Crystal, Space group, Functional, Result
Ni4MgB, "P6/mmm, #191", DFT-r2SCAN, nearest neighbours (Ni–B) 1.97 Å; nearest neighbours (Ni–Ni) 2.41 Å; nearest neighbours (Mg–B) 2.78 Å; nearest neighbours (Mg–Ni) 2.78 Å
C11H9AgCl4N2O2, "P2_1, #4", r2SCAN+rVV10, nearest neighbours (C–H) 1.09 Å; nearest neighbours (C–O) 1.24 Å; nearest neighbours (C–N) 1.35 Å; nearest neighbours (C–C) 1.39 Å; nearest neighbours (C–Cl) 1.71 Å; nearest neighbours (Ag–C) 2.06 Å
NiZr3, "Cmcm, #63", DFT-r2SCAN, nearest neighbours (Zr–Ni) 2.62 Å
NiPbTl2O6, "C2, #5", r2SCAN+U, nearest neighbours (Ni–O) 2.00 Å; nearest neighbours (Tl–O) 2.11 Å; nearest neighbours (Pb–O) 2.14 Å
Hg2CeI8, "C2/m, #12", r2SCAN+rVV10, nearest neighbours (Hg–I) 2.67 Å; nearest neighbours (Ce–I) 3.04 Å
CaRhPN, P4/nmm, DFT-r2SCAN, nearest neighbours (P–N) 1.62 Å; nearest neighbours (Ca–N) 2.33 Å; nearest neighbours (Rh–P) 2.33 Å
Ga3Ni4Ba2Si, "P-4m2, #115", DFT-r2SCAN, nearest neighbours (Ni–Ga) 2.34 Å; nearest neighbours (Ni–Si) 2.34 Å; nearest neighbours (Ba–Ni) 3.44 Å
Co3Li4O7, "P-1, #2", r2SCAN+U, nearest neighbours (Co–O) 1.83 Å; nearest neighbours (Li–O) 1.98 Å
NiRh2Ge, "Fm-3m, #225", DFT-r2SCAN, nearest neighbours (Rh–Ge) 2.57 Å; nearest neighbours (Rh–Ni) 2.57 Å
TcPuF7, "P2_1, #4", r2SCAN+U, nearest neighbours (Tc–F) 1.93 Å; nearest neighbours (Pu–F) 2.27 Å
Ni6IrZn3, P21/m, DFT-r2SCAN, nearest neighbours (Ni–Zn) 2.46 Å; nearest neighbours (Ni–Ir) 2.49 Å; nearest neighbours (Ni–Ni) 2.50 Å
Nb2Co2GaBi, I-42d, DFT-r2SCAN, nearest neighbours (Nb–Co) 2.44 Å; nearest neighbours (Co–Ga) 2.50 Å; nearest neighbours (Co–Bi) 2.59 Å
SnLaS3, "Pnma, #62", DFT-r2SCAN, nearest neighbours (Sn–S) 2.53 Å; nearest neighbours (La–S) 3.04 Å
CsH3Se2O8, "P2_1/c, #14", DFT-r2SCAN, nearest neighbours (H–O) 1.01 Å; nearest neighbours (Se–O) 1.60 Å; nearest neighbours (Cs–O) 3.11 Å
InPd8Fe2, "C2/m, #12", DFT-r2SCAN, nearest neighbours (Fe–Pd) 2.60 Å; nearest neighbours (Pd–In) 2.71 Å
HgPbRb2O4, "C2, #5", DFT-r2SCAN, nearest neighbours (Pb–O) 2.02 Å; nearest neighbours (Hg–O) 2.06 Å; nearest neighbours (Rb–O) 2.80 Å
Al10Co2La, "Cmcm, #63", DFT-r2SCAN, nearest neighbours (Co–Al) 2.53 Å; nearest neighbours (Al–Al) 2.59 Å; nearest neighbours (La–Al) 3.14 Å
C5H4AgF3N2O3S, "C2/c, #15", r2SCAN+rVV10, nearest neighbours (C–H) 1.08 Å; nearest neighbours (C–F) 1.33 Å; nearest neighbours (C–N) 1.33 Å; nearest neighbours (O–S) 1.44 Å; nearest neighbours (Ag–N) 2.18 Å
FrFeMo2O8, P-3, r2SCAN+U, nearest neighbours (Mo–O) 1.73 Å; nearest neighbours (Fe–O) 2.00 Å; nearest neighbours (Fr–O) 3.32 Å
GaRhCaGe2, "I-4m2, #119", DFT-r2SCAN, nearest neighbours (Ga–Ge) 2.52 Å; nearest neighbours (Rh–Ge) 2.52 Å; nearest neighbours (Ca–Ge) 3.16 Å
PdIr2YB, "P4/mmm, #123", DFT-r2SCAN, nearest neighbours (Ir–B) 2.09 Å; nearest neighbours (Pd–B) 2.15 Å; nearest neighbours (Y–Pd) 2.96 Å
Y2RhPdGa4, Amm2, DFT-r2SCAN, nearest neighbours (Ga–Ga) 2.56 Å; nearest neighbours (Rh–Ga) 2.61 Å; nearest neighbours (Pd–Ga) 2.63 Å; nearest neighbours (Y–Rh) 2.90 Å; nearest neighbours (Y–Pd) 2.91 Å
Pd4MnLa2Ge3, "P-4m2, #115", DFT-r2SCAN, nearest neighbours (Pd–Ge) 2.49 Å; nearest neighbours (Mn–Pd) 2.56 Å; nearest neighbours (La–Ge) 3.32 Å
HgCu2SrBa3Tl2O10, "I4mm, #107", DFT-r2SCAN, nearest neighbours (Cu–O) 1.93 Å; nearest neighbours (Hg–O) 1.97 Å; nearest neighbours (Tl–O) 2.00 Å; nearest neighbours (Sr–O) 2.56 Å; nearest neighbours (Ba–O) 2.70 Å